Relaxed structures from a DFT study of In on W's site at the 1/2⟨111⟩ 71° mixed dislocation in W (Im-3m)

They can include metastable forms and reference structures, such as a clean host or a free molecule. Learned potentials proposed many of the starting structures, and made any amorphous part.

The defect in the dipole's cell (InW608), relaxed in PBEsol with the first 414 atoms held:
609
Lattice="37.532 0 -0.4553 1.2473 31.2353 0.4388 0 0 8.1959" pbc="T T T"
W 36.922 8.81 -0.157
W 33.022 10.916 -0.154
W 36.726 13.341 -0.213
W 25.342 1.913 -0.13
W 33.29 2.059 -0.055
W 29.279 4.149 -0.1
W 21.42 4.219 -0.142
W 37.208 4.397 -0.07
W 25.363 6.362 -0.116
W 33.159 6.452 -0.11
W 17.566 6.561 -0.118
W 29.231 8.595 -0.12
W 21.526 8.669 -0.101
W 25.385 10.83 -0.106
W 17.797 11.057 -0.054
W 21.614 13.177 -0.065
W 37.399 0.061 0.01
W 13.908 8.953 -0.039
W 6.756 9.249 0.12
W 10.371 11.446 0.058
W 6.653 13.708 0.131
W 2.994 11.273 0.212
W 22.564 31.059 0.244
W 3.523 6.744 0.343
W 3.838 2.419 0.469
W 7.911 0.322 0.568
W 7.907 4.784 0.565
W 15.943 0.062 0.672
W 20.04 2.066 0.737
W 11.978 2.424 0.666
W 35.546 11.012 0.735
W 27.98 1.911 0.811
W 24.043 4.155 0.781
W 31.907 4.207 0.823
W 16.131 4.413 0.751
W 27.957 6.356 0.797
W 20.171 6.474 0.792
W 35.771 6.537 0.798
W 12.288 6.76 0.789
W 24.091 8.611 0.802
W 31.803 8.641 0.783
W 16.423 8.842 0.838
W 27.934 10.818 0.79
W 20.313 10.959 0.836
W 35.968 2.169 0.872
W 12.826 11.303 0.92
W 16.62 13.393 0.892
W 16.709 17.959 0.935
W 9.076 9.259 1.008
W 9.16 13.718 0.997
W 12.926 15.843 0.955
W 9.161 18.182 1.005
W 5.337 20.39 1.029
W 12.977 20.359 0.983
W 16.852 22.491 0.982
W 9.16 22.655 1.008
W 13.052 24.835 1.013
W 5.264 24.85 1.003
W 17.036 26.93 1.043
W 9.16 27.111 1.008
W 5.193 29.272 0.968
W 13.122 29.267 1.047
W 5.451 11.428 1.072
W 1.678 13.475 1.123
W 5.385 15.907 1.051
W 1.912 8.925 1.174
W 2.36 4.516 1.311
W 6.277 6.861 1.318
W 2.561 0.18 1.399
W 6.558 2.53 1.437
W 10.575 0.283 1.526
W 14.682 2.297 1.61
W 10.719 4.663 1.593
W 22.698 1.971 1.667
W 30.627 1.967 1.747
W 26.66 4.128 1.707
W 18.784 4.309 1.671
W 34.549 4.293 1.742
W 22.768 6.404 1.702
W 30.556 6.389 1.712
W 14.949 6.658 1.708
W 26.66 8.584 1.707
W 18.968 8.748 1.732
W 34.368 8.715 1.682
W 30.483 10.849 1.685
W 22.843 10.88 1.731
W 11.452 9.096 1.848
W 15.3 11.17 1.795
W 19.111 13.28 1.779
W 15.421 15.735 1.838
W 7.911 11.514 1.931
W 11.654 13.638 1.864
W 7.902 15.95 1.929
W 11.69 18.141 1.892
W 15.507 20.279 1.878
W 7.886 20.421 1.924
W 4.017 22.598 1.932
W 11.729 22.629 1.912
W 15.649 24.765 1.923
W 7.863 24.883 1.917
W 3.912 27.032 1.891
W 11.777 27.084 1.933
W 7.839 29.327 1.903
W 4.376 9.074 2.019
W 4.16 13.613 1.998
W 4.102 18.114 1.963
W 15.78 29.173 1.978
W 19.877 31.177 2.043
W 0.517 11.131 2.072
W 0.861 6.637 2.158
W 35.952 31.177 2.249
W 5.245 0.282 2.342
W 1.129 2.289 2.257
W 5.096 4.655 2.27
W 9.261 2.533 2.429
W 13.256 0.18 2.469
W 17.369 2.176 2.541
W 9.531 6.867 2.54
W 36.726 13.341 2.519
W 25.342 1.913 2.602
W 29.279 4.149 2.632
W 21.42 4.219 2.59
W 13.451 4.529 2.555
W 25.363 6.362 2.616
W 33.159 6.452 2.622
W 17.566 6.561 2.614
W 29.231 8.595 2.612
W 21.526 8.669 2.631
W 36.922 8.81 2.575
W 25.385 10.83 2.626
W 33.022 10.916 2.578
W 37.399 0.061 2.742
W 33.29 2.059 2.677
W 37.208 4.397 2.662
W 13.908 8.953 2.693
W 17.797 11.057 2.678
W 21.614 13.177 2.667
W 14.137 13.515 2.74
W 17.91 15.619 2.723
W 10.371 11.446 2.79
W 10.42 15.925 2.807
W 14.206 18.062 2.78
W 6.628 18.173 2.849
W 18.023 20.182 2.768
W 10.435 20.409 2.82
W 6.588 22.644 2.835
W 14.294 22.57 2.815
W 18.254 24.677 2.832
W 2.66 24.786 2.824
W 10.456 24.877 2.831
W 6.541 27.09 2.815
W 2.529 29.18 2.769
W 10.478 29.326 2.844
W 6.756 9.249 2.852
W 2.994 11.273 2.944
W 6.653 13.708 2.863
W 2.88 15.809 2.904
W 2.798 20.323 2.869
W 14.401 27.02 2.856
W 18.451 29.062 2.905
W 22.564 31.059 2.976
W 3.523 6.744 3.075
W 3.838 2.419 3.201
W 7.911 0.322 3.3
W 7.907 4.784 3.297
W 15.943 0.062 3.404
W 11.978 2.424 3.398
W 27.98 1.911 3.543
W 20.04 2.066 3.469
W 24.043 4.155 3.513
W 16.131 4.413 3.483
W 27.957 6.356 3.529
W 20.171 6.474 3.524
W 35.771 6.537 3.53
W 12.288 6.76 3.521
W 24.091 8.611 3.534
W 31.803 8.641 3.515
W 27.934 10.818 3.522
W 35.546 11.012 3.467
W 35.968 2.169 3.604
W 31.907 4.207 3.555
W 16.423 8.842 3.57
W 20.313 10.959 3.568
W 16.62 13.393 3.624
W 9.076 9.259 3.741
W 12.826 11.303 3.652
W 9.16 13.718 3.729
W 12.926 15.843 3.687
W 16.709 17.959 3.667
W 9.161 18.182 3.737
W 12.977 20.359 3.715
W 16.852 22.491 3.714
W 9.16 22.655 3.74
W 13.052 24.835 3.745
W 5.264 24.85 3.735
W 9.16 27.111 3.74
W 5.193 29.272 3.7
W 5.451 11.428 3.804
W 5.385 15.907 3.783
W 5.337 20.39 3.761
W 17.036 26.93 3.775
W 13.122 29.267 3.779
W 1.912 8.925 3.906
W 1.678 13.475 3.855
W 2.36 4.516 4.043
W 6.277 6.861 4.05
W 2.561 0.18 4.131
W 6.558 2.53 4.169
W 10.576 0.283 4.258
W 14.682 2.297 4.342
W 10.719 4.663 4.325
W 22.698 1.971 4.399
W 26.66 4.128 4.439
W 18.784 4.309 4.403
W 22.768 6.404 4.434
W 30.556 6.389 4.444
W 14.949 6.658 4.44
W 26.66 8.584 4.439
W 34.368 8.715 4.414
W 30.483 10.849 4.417
W 30.627 1.967 4.479
W 34.549 4.293 4.474
W 18.968 8.748 4.464
W 22.843 10.88 4.463
W 15.3 11.17 4.526
W 19.111 13.28 4.511
W 11.452 9.096 4.58
W 11.655 13.638 4.596
W 15.421 15.735 4.57
W 11.69 18.141 4.624
W 15.507 20.279 4.61
W 11.729 22.629 4.644
W 7.863 24.883 4.649
W 3.912 27.032 4.623
W 7.839 29.327 4.635
W 7.911 11.514 4.663
W 4.16 13.613 4.73
W 7.902 15.95 4.661
W 4.102 18.114 4.695
W 7.886 20.421 4.656
W 4.017 22.598 4.664
W 15.649 24.765 4.655
W 11.777 27.084 4.665
W 15.78 29.173 4.71
W 4.376 9.074 4.751
W 0.517 11.131 4.804
W 19.877 31.177 4.775
W 0.861 6.637 4.89
W 1.129 2.289 4.989
W 5.096 4.655 5.002
W 35.952 31.177 4.981
W 5.245 0.282 5.074
W 13.256 0.18 5.201
W 9.261 2.533 5.161
W 25.342 1.913 5.334
W 17.369 2.176 5.273
W 21.42 4.219 5.322
W 13.451 4.529 5.287
W 25.363 6.362 5.348
W 17.566 6.561 5.346
W 9.53 6.866 5.272
W 29.231 8.595 5.344
W 36.922 8.81 5.307
W 33.022 10.916 5.31
W 36.726 13.341 5.251
W 33.29 2.059 5.409
W 29.279 4.149 5.364
W 37.207 4.397 5.394
W 33.159 6.452 5.354
W 21.526 8.669 5.363
W 13.908 8.953 5.425
W 25.385 10.83 5.358
W 17.797 11.057 5.41
W 21.614 13.177 5.399
W 37.399 0.061 5.474
W 10.371 11.446 5.522
W 14.137 13.515 5.472
W 17.91 15.619 5.455
W 10.42 15.925 5.539
W 14.206 18.062 5.511
W 18.023 20.182 5.5
W 14.294 22.57 5.547
W 6.541 27.09 5.547
W 2.529 29.18 5.501
W 6.756 9.249 5.584
W 6.653 13.708 5.595
W 2.88 15.809 5.636
W 6.628 18.173 5.581
W 2.798 20.323 5.601
W 10.435 20.409 5.552
W 6.588 22.644 5.567
W 18.254 24.677 5.564
W 2.66 24.786 5.556
W 10.456 24.877 5.563
W 14.401 27.02 5.588
W 18.451 29.062 5.637
W 10.478 29.326 5.576
W 2.994 11.273 5.676
W 22.564 31.059 5.708
W 3.523 6.744 5.807
W 3.838 2.419 5.933
W 7.911 0.322 6.032
W 7.907 4.784 6.029
W 15.943 0.062 6.136
W 11.978 2.424 6.13
W 20.04 2.066 6.201
W 24.043 4.155 6.245
W 16.131 4.413 6.215
W 31.803 8.641 6.246
W 35.546 11.012 6.199
W 27.98 1.911 6.275
W 35.968 2.169 6.336
W 31.907 4.207 6.287
W 27.957 6.356 6.261
W 20.171 6.474 6.256
W 35.771 6.537 6.262
W 12.288 6.76 6.253
W 24.091 8.611 6.266
W 16.423 8.842 6.302
W 27.934 10.818 6.254
W 20.313 10.959 6.3
W 12.826 11.303 6.384
W 16.62 13.393 6.356
W 12.926 15.843 6.419
W 16.709 17.959 6.399
W 12.977 20.359 6.447
W 16.852 22.491 6.446
W 5.193 29.272 6.432
W 9.076 9.26 6.472
W 5.451 11.428 6.536
W 9.16 13.718 6.46
W 5.385 15.907 6.515
W 9.161 18.182 6.469
W 5.337 20.39 6.493
W 9.16 22.655 6.472
W 13.052 24.835 6.477
W 5.264 24.85 6.467
W 17.036 26.93 6.507
W 9.16 27.111 6.472
W 13.122 29.267 6.511
W 1.912 8.925 6.638
W 1.678 13.475 6.587
W 2.36 4.516 6.775
W 6.277 6.861 6.782
W 2.561 0.18 6.863
W 6.558 2.53 6.901
W 10.575 0.283 6.99
W 22.698 1.971 7.132
W 14.682 2.297 7.074
W 18.784 4.309 7.135
W 10.719 4.663 7.057
W 34.368 8.715 7.146
W 30.483 10.849 7.149
W 30.627 1.967 7.211
W 26.66 4.128 7.171
W 34.549 4.293 7.206
W 22.768 6.404 7.166
W 30.556 6.389 7.176
W 14.949 6.658 7.172
W 26.66 8.584 7.171
W 18.968 8.748 7.196
W 22.843 10.88 7.195
W 19.111 13.28 7.243
W 11.452 9.096 7.312
W 15.3 11.17 7.259
W 11.654 13.638 7.328
W 15.421 15.735 7.302
W 15.507 20.279 7.342
W 7.911 11.514 7.395
W 7.902 15.95 7.393
W 4.102 18.114 7.427
W 11.69 18.141 7.356
W 7.886 20.421 7.388
W 4.017 22.598 7.396
W 11.729 22.629 7.376
W 15.649 24.765 7.387
W 7.863 24.883 7.381
W 3.912 27.032 7.355
W 11.777 27.084 7.397
W 15.78 29.173 7.442
W 7.839 29.327 7.367
W 4.376 9.074 7.483
W 0.517 11.131 7.536
W 4.16 13.613 7.462
W 19.877 31.177 7.507
W 0.861 6.637 7.622
W 1.129 2.289 7.721
W 5.096 4.655 7.734
W 35.952 31.177 7.713
W 5.245 0.282 7.806
W 13.256 0.18 7.933
W 9.261 2.532 7.893
W 17.369 2.176 8.005
W 13.451 4.529 8.019
W 9.531 6.866 8.004
W 14.137 13.515 8.204
W 17.91 15.619 8.187
W 14.206 18.062 8.244
W 18.023 20.182 8.232
W 2.529 29.18 8.234
W 10.42 15.925 8.271
W 6.628 18.173 8.313
W 2.798 20.323 8.333
W 10.435 20.409 8.284
W 6.588 22.644 8.299
W 14.294 22.57 8.279
W 18.254 24.677 8.296
W 2.66 24.786 8.288
W 10.456 24.877 8.295
W 14.401 27.02 8.32
W 6.541 27.09 8.279
W 10.478 29.326 8.308
W 2.88 15.809 8.368
W 18.451 29.062 8.369
W 29.192 13.066 -0.135
W 26.243 24.383 0.178
W 22.367 26.711 0.159
W 26.556 28.709 0.283
W 30.725 26.585 0.44
W 30.575 30.959 0.371
W 34.692 28.949 0.456
W 35.309 20.103 0.646
W 34.96 24.602 0.558
W 35.433 15.552 0.69
W 31.663 17.621 0.725
W 31.519 22.144 0.739
W 24.13 13.097 0.821
W 31.718 13.124 0.751
W 27.918 15.287 0.785
W 24.167 17.601 0.847
W 27.9 19.699 0.786
W 20.399 15.503 0.875
W 20.519 20.068 0.918
W 24.365 22.142 0.866
W 1.454 22.523 1.033
W 20.871 24.58 1.004
W 1.271 26.945 0.973
W 1.592 18.017 1.08
W 25.092 26.582 1.123
W 21.137 28.943 1.104
W 25.244 30.958 1.188
W 29.261 28.711 1.275
W 33.26 31.061 1.315
W 29.544 24.383 1.396
W 33.457 26.72 1.402
W 37.384 29.07 1.387
W 37.81 20.225 1.526
W 37.582 24.702 1.462
W 34.229 13.221 1.636
W 37.922 15.684 1.569
W 34.144 17.76 1.595
W 30.365 19.818 1.637
W 33.932 22.308 1.552
W 26.658 13.055 1.709
W 30.436 15.33 1.665
W 26.661 17.518 1.716
W 26.758 21.979 1.685
W 22.893 15.394 1.758
W 19.2 17.845 1.821
W 22.994 19.935 1.791
W 19.396 22.396 1.874
W 23.528 24.479 1.926
W 19.688 26.826 1.963
W 23.841 28.816 2.049
W 27.91 26.456 2.141
W 27.908 30.918 2.144
W 31.986 28.825 2.242
W 36.145 26.841 2.331
W 36.441 22.427 2.423
W 32.299 24.496 2.374
W 32.941 15.427 2.543
W 36.627 17.895 2.475
W 32.835 19.955 2.514
W 29.192 13.066 2.597
W 25.399 15.311 2.64
W 29.168 17.525 2.586
W 25.448 19.793 2.65
W 29.076 21.995 2.646
W 21.684 17.722 2.704
W 21.908 22.284 2.749
W 26.294 24.373 2.904
W 22.368 26.71 2.891
W 26.558 28.71 3.016
W 30.574 30.959 3.103
W 30.727 26.594 3.167
W 34.692 28.95 3.188
W 34.959 24.601 3.29
W 35.434 15.552 3.421
W 35.308 20.106 3.377
W 31.459 22.157 3.448
W 31.717 13.123 3.483
W 27.917 15.288 3.515
W 31.657 17.631 3.45
W 27.908 19.72 3.513
W 24.13 13.098 3.554
W 20.399 15.503 3.607
W 24.168 17.598 3.578
W 20.518 20.067 3.648
W 24.374 22.142 3.585
W 20.87 24.582 3.736
W 1.27 26.945 3.704
W 1.592 18.017 3.812
W 1.452 22.523 3.766
W 21.138 28.943 3.836
W 25.104 26.574 3.852
W 25.244 30.958 3.92
W 29.263 28.713 4.007
W 33.26 31.06 4.048
W 29.537 24.413 4.096
W 33.459 26.723 4.136
W 37.383 29.07 4.119
W 37.581 24.703 4.196
W 37.921 15.684 4.302
W 34.141 17.758 4.329
W 37.809 20.224 4.259
W 33.907 22.311 4.284
W 26.659 13.055 4.442
W 34.229 13.22 4.368
W 30.438 15.331 4.398
W 30.372 19.806 4.379
W 26.739 21.965 4.425
W 22.893 15.394 4.49
W 26.664 17.526 4.45
W 22.992 19.935 4.522
W 19.2 17.845 4.553
W 19.395 22.395 4.606
W 23.534 24.476 4.654
W 19.689 26.826 4.694
W 23.841 28.816 4.779
W 27.909 26.469 4.874
W 27.909 30.918 4.877
W 31.987 28.827 4.974
W 32.3 24.497 5.101
W 36.144 26.841 5.063
W 36.627 17.895 5.206
W 32.832 19.962 5.238
W 36.434 22.427 5.153
W 29.192 13.066 5.329
W 32.942 15.426 5.273
W 29.163 17.528 5.314
W 29.061 22.016 5.316
W 25.401 15.314 5.37
W 21.683 17.722 5.435
W 25.444 19.786 5.38
W 21.9 22.285 5.476
W 26.314 24.372 5.642
W 22.369 26.709 5.622
W 26.557 28.71 5.748
W 30.575 30.96 5.835
W 30.736 26.601 5.903
W 34.692 28.95 5.921
W 34.956 24.601 6.023
W 35.305 20.105 6.109
W 31.718 13.122 6.215
W 27.918 15.288 6.248
W 35.434 15.552 6.154
W 31.661 17.622 6.185
W 27.918 19.736 6.25
W 31.433 22.153 6.178
W 24.13 13.098 6.286
W 20.399 15.503 6.339
W 24.165 17.599 6.31
W 24.34 22.139 6.316
W 20.516 20.067 6.381
W 1.271 26.946 6.437
W 1.592 18.017 6.544
W 1.453 22.523 6.498
W 20.869 24.582 6.469
W 25.099 26.579 6.579
W 21.138 28.942 6.567
W 29.261 28.713 6.74
W 25.243 30.958 6.652
W 29.516 24.443 6.776
W 33.26 31.06 6.78
W 37.582 24.701 6.926
W 33.458 26.719 6.869
W 37.384 29.07 6.851
W 37.921 15.684 7.034
W 37.808 20.225 6.99
W 33.915 22.31 7.008
W 34.23 13.219 7.1
W 30.436 15.33 7.128
W 34.143 17.76 7.059
W 30.382 19.788 7.102
W 26.673 21.972 7.131
W 26.659 13.056 7.173
W 22.894 15.394 7.222
W 26.659 17.519 7.176
W 19.2 17.845 7.285
W 22.99 19.932 7.255
W 19.395 22.396 7.34
W 23.527 24.481 7.386
W 19.688 26.826 7.426
W 23.84 28.817 7.512
W 27.899 26.462 7.612
W 27.908 30.919 7.609
W 31.985 28.824 7.708
W 32.293 24.488 7.835
W 36.144 26.841 7.794
W 36.628 17.895 7.938
W 36.433 22.427 7.884
W 32.94 15.428 8.005
W 29.167 17.521 8.047
W 32.836 19.956 7.973
W 25.401 15.314 8.104
W 25.445 19.793 8.11
In 29.057 22.08 8.094
W 21.683 17.722 8.168
W 21.911 22.285 8.214
